DFT results

compound; symmetry; functional; result
Tl2SnAs2Se6; P-3; r2SCAN+rVV10; "distance between the nearest arsenic and selenium atoms 2.40 Å; distance between the nearest tin and selenium atoms 2.71 Å; distance between the nearest thallium and selenium atoms 3.25 Å"
MgGeSb2; I-42d; r2SCAN+rVV10; "electron effective mass for density of states calculations 0.43 mₑ; electron effective density of states (Nc) at 300 K 7.1e+18 cm^-3; energy of the next conduction band above the lowest one 0.00 eV; effective mass (holes) 0.28 mₑ; DOS effective mass m*_DOS (holes) 0.29 mₑ; effective DOS Nv (T = 300 K) 4e+18 cm^-3"